Crystal & Case & Theory & net unpaired spin inside the atomic Voronoi polyhedron [electrons] & PAW-sphere s spin population of the atom [electrons] & p-orbital spin population in the atom's PAW sphere [electrons] & d-projected spin magnetization within the atom's PAW sphere [electrons] \\
\hline
4H-silicon carbide & Ti_Si–Si_C pair, 4H polytype, charge +1, spin 1/2, on the quasi-cubic site of C and the quasi-cubic site of Si, about C3v symmetry, nucleus: Si with 3 Si at 2.19 to 2.20 Å and 1 Ti at 2.49 Å, part of the defect and with the most spin & hybrid DFT (HSE06) & 0.361 & 0.017 & 0.159 & 0.002 \\